{"compound": "thermal (plasma-free) ALD of Ru on Ru(10-15), Ru(tmm)(CO)3 + H2O chemistry", "system": "doses: 10 Pa for 2 s then 100 Pa for 10 s, with 5 s purges, tmm: trimethylenemethane", "method": "a mean-field microkinetic model on r2SCAN+rVV10//rev-vdW-DF2 (worse than guessing on published processes)", "remark": "this model missed its lab check; every site acts as a step edge in the model; the precursor already loosens a ligand as it lands; the model has no sink for the precursor's carbon, so any that stays limits growth; self-limited growth", "net Ru GPC at 300 °C [atoms/nm²]": 6.3, "net Ru GPC at 400 °C [atoms/nm²]": 6.2}